{"formula": "LaPd2Ga", "sg": "Pna21, no. 33", "xc": "r2SCAN", "volume [Å³/atom]": 19.9}